DFT results

Q: What does PBEsol (partly with r²SCAN force constants) + T-matrix and Boltzmann transport give for a Hf_C center in 4H-SiC (4H crystal, +2 charged defect, Hf relaxes away from the C h-site, interstitial-like with an adjacent vacancy, no scattering by free electrons or holes, direction-averaged) (remark: the same calculation in r2SCAN missed its lab check on dopants that give free carriers; the defect's scattering is probably a little low; rough, as it's largely extrapolated to long waves; from a small supercell, whose images affect the defect strongly)?
A: The lattice thermal conductivity κ_L (300 K, 1e21 defects/cm³) is 27.2 W/(m·K).